Computed values

Q: What does DFT (r2SCAN) give for Co3Ir in No. 187?
A: The electric field gradient V_zz at Ir is 2.48 ×10²¹ V/m², the asymmetry parameter of the electric field gradient at Ir is 0.00, the Ir quadrupolar coupling magnitude is 48.9 MHz and the highest Ir NQR frequency is 24.5 MHz.

Q: What does r²SCAN+rVV10 give for AuRb2S4Ta in No. 70?
A: The electric field gradient V_zz at Au is -15.4 ×10²¹ V/m² and the asymmetry parameter of the electric field gradient at Au is 0.21.

Q: What does DFT (r2SCAN) give for Hf4Ag3Au in P4mm?
A: The electric field gradient V_zz at Au is -15.8 ×10²¹ V/m², the asymmetry parameter of the electric field gradient at Au is 0.00, the Au quadrupolar coupling magnitude is 209 MHz and the highest Au NQR frequency is 104 MHz.

Q: What does DFT (r2SCAN) give for AuBa6Pt in No. 163?
A: The electric field gradient V_zz at Au is 1.75 ×10²¹ V/m², the asymmetry parameter of the electric field gradient at Au is 0.00, the Au quadrupolar coupling magnitude is 23.1 MHz and the highest Au NQR frequency is 11.6 MHz.

Q: What does r²SCAN+rVV10 give for AuLuSe3Sr in No. 11?
A: The electric field gradient V_zz at Au is 16.6 ×10²¹ V/m², the asymmetry parameter of the electric field gradient at Au is 0.03, the Au quadrupolar coupling magnitude is 219 MHz and the highest Au NQR frequency is 110 MHz.

Task: estimate the DFT (r2SCAN) result for Au2Cd3Y3 in No. 189.
Answer: electric field gradient V_zz at Au 16.0 ×10²¹ V/m², asymmetry parameter of the electric field gradient at Au 0.00, Au quadrupolar coupling magnitude 212 MHz and highest Au NQR frequency 106 MHz

Q: What does r²SCAN+U give for Cs2HgPuBr6 in Pmmn?
A: The electric field gradient V_zz at Hg is 3.07 ×10²¹ V/m² and the asymmetry parameter of the electric field gradient at Hg is 0.59.

Q: What does DFT (r2SCAN) give for In4PtYb in No. 63?
A: The electric field gradient V_zz at Pt is 5.64 ×10²¹ V/m² and the asymmetry parameter of the electric field gradient at Pt is 0.00.

Q: What does r²SCAN+rVV10 give for BaAuI6 in P-1?
A: The electric field gradient V_zz at Au is 10.2 ×10²¹ V/m² and the asymmetry parameter of the electric field gradient at Au is 0.45.

Task: estimate the DFT (r2SCAN) result for Al3MoPt12 in No. 123.
Answer: electric field gradient V_zz at Mo 0.69 ×10²¹ V/m², Mo quadrupolar coupling magnitude 0.368 MHz and highest Mo NQR frequency 0.110 MHz

Task: estimate the DFT (r2SCAN) result for AgAu4Zn3 in No. 123.
Answer: electric field gradient V_zz at Au 5.99 ×10²¹ V/m², asymmetry parameter of the electric field gradient at Au 0.82, Au quadrupolar coupling magnitude 79.2 MHz and highest Au NQR frequency 43.8 MHz

Q: What does DFT (r2SCAN) give for Au2Ca in No. 191?
A: The electric field gradient V_zz at Au is 24.4 ×10²¹ V/m², the asymmetry parameter of the electric field gradient at Au is 0.00, the Au quadrupolar coupling magnitude is 322 MHz and the highest Au NQR frequency is 161 MHz.

Task: estimate the DFT (r2SCAN) result for pyrochlore Ir2O7Pr2.
Answer: electric field gradient V_zz at Ir -12.0 ×10²¹ V/m², asymmetry parameter of the electric field gradient at Ir 0.09, Ir quadrupolar coupling magnitude 236 MHz and highest Ir NQR frequency 118 MHz

Q: What does DFT (r2SCAN) give for Co4IrNi7 in No. 2?
A: The electric field gradient V_zz at Ir is -3.46 ×10²¹ V/m², the asymmetry parameter of the electric field gradient at Ir is 0.35, the Ir quadrupolar coupling magnitude is 68.2 MHz and the highest Ir NQR frequency is 34.8 MHz.

Q: What does r²SCAN+U give for Cu2IrNiO6 in No. 1?
A: The electric field gradient V_zz at Ir is 5.57 ×10²¹ V/m² and the asymmetry parameter of the electric field gradient at Ir is 0.81.

Task: estimate the DFT (r2SCAN) result for PbPt5Si in No. 123.
Answer: electric field gradient V_zz at Si 0.39 ×10²¹ V/m²

Task: estimate the DFT (r2SCAN) result for Cl4OsSc4 in No. 15.
Answer: electric field gradient V_zz at Os 14.1 ×10²¹ V/m², asymmetry parameter of the electric field gradient at Os 0.03, Os quadrupolar coupling magnitude 292 MHz and highest Os NQR frequency 146 MHz

Task: estimate the DFT (r2SCAN) result for BaPt2Zn in No. 166.
Answer: electric field gradient V_zz at Pt 28.8 ×10²¹ V/m² and asymmetry parameter of the electric field gradient at Pt 0.00

Q: What does r²SCAN+rVV10 give for CsFHgI2 in No. 11?
A: The electric field gradient V_zz at Hg is -34.1 ×10²¹ V/m² and the asymmetry parameter of the electric field gradient at Hg is 0.13.

Q: What does r²SCAN+rVV10 give for Hg3TeS2F6 in P-3m1?
A: The electric field gradient V_zz at Hg is -63.4 ×10²¹ V/m², the asymmetry parameter of the electric field gradient at Hg is 0.27, the Hg quadrupolar coupling magnitude is 593 MHz and the highest Hg NQR frequency is 300 MHz.

Q: What does DFT (r2SCAN) give for AuPd8Y3 in No. 160?
A: The electric field gradient V_zz at Au is -2.28 ×10²¹ V/m², the asymmetry parameter of the electric field gradient at Au is 0.00, the Au quadrupolar coupling magnitude is 30.2 MHz and the highest Au NQR frequency is 15.1 MHz.

Task: estimate the DFT (r2SCAN) result for AuPt5Zn2 in No. 55.
Answer: electric field gradient V_zz at Au -12.6 ×10²¹ V/m², asymmetry parameter of the electric field gradient at Au 0.17, Au quadrupolar coupling magnitude 166 MHz and highest Au NQR frequency 83.4 MHz

Task: estimate the r²SCAN+rVV10 result for Cl6HgPbTl2 in No. 146.
Answer: electric field gradient V_zz at Hg 3.75 ×10²¹ V/m², asymmetry parameter of the electric field gradient at Hg 0.00, Hg quadrupolar coupling magnitude 35.1 MHz and highest Hg NQR frequency 17.6 MHz

Task: estimate the DFT (r2SCAN) result for Al9CaIr2 in No. 141.
Answer: electric field gradient V_zz at Ir 12.5 ×10²¹ V/m² and asymmetry parameter of the electric field gradient at Ir 0.66

Task: estimate the r²SCAN+rVV10 result for AgAuCl2 in No. 12.
Answer: electric field gradient V_zz at Au -36.6 ×10²¹ V/m², asymmetry parameter of the electric field gradient at Au 0.06, Au quadrupolar coupling magnitude 485 MHz and highest Au NQR frequency 242 MHz

Task: estimate the DFT (r2SCAN) result for AuCa4Rh in No. 15.
Answer: electric field gradient V_zz at Au 10.4 ×10²¹ V/m², asymmetry parameter of the electric field gradient at Au 0.35, Au quadrupolar coupling magnitude 137 MHz and highest Au NQR frequency 70.0 MHz

Task: estimate the DFT (r2SCAN) result for IrRuSi2Yb in No. 119.
Answer: electric field gradient V_zz at Ru 2.78 ×10²¹ V/m², Ru quadrupolar coupling magnitude 30.9 MHz, highest Ru NQR frequency 9.28 MHz, electric field gradient V_zz at Ir 14.2 ×10²¹ V/m² and asymmetry parameter of the electric field gradient at Ir 0.00

Q: What does r²SCAN+U give for CoIrO8Rh2 in No. 10?
A: The electric field gradient V_zz at Ir is -24.0 ×10²¹ V/m², the asymmetry parameter of the electric field gradient at Ir is 0.21, the Ir quadrupolar coupling magnitude is 473 MHz and the highest Ir NQR frequency is 238 MHz.

Task: estimate the DFT (r2SCAN) result for IrRh2Zn in No. 123.
Answer: electric field gradient V_zz at Ir -6.54 ×10²¹ V/m², asymmetry parameter of the electric field gradient at Ir 0.00, Ir quadrupolar coupling magnitude 129 MHz and highest Ir NQR frequency 64.6 MHz

Q: What does r²SCAN+rVV10 give for CeHgS5Sr2 in No. 36?
A: The electric field gradient V_zz at Hg is 43.1 ×10²¹ V/m², the asymmetry parameter of the electric field gradient at Hg is 0.49, the Hg quadrupolar coupling magnitude is 403 MHz and the highest Hg NQR frequency is 209 MHz.

Task: estimate the r²SCAN+rVV10 result for Sr8IrAu2 in C2/m.
Answer: electric field gradient V_zz at Ir 3.98 ×10²¹ V/m², asymmetry parameter of the electric field gradient at Ir 0.84, Ir quadrupolar coupling magnitude 78.5 MHz, highest Ir NQR frequency 43.6 MHz, electric field gradient V_zz at Au -4.29 ×10²¹ V/m² and asymmetry parameter of the electric field gradient at Au 0.26

Task: estimate the DFT (r2SCAN) result for Cu4Pt2Sr3 in No. 12.
Answer: electric field gradient V_zz at Pt 16.2 ×10²¹ V/m² and asymmetry parameter of the electric field gradient at Pt 0.02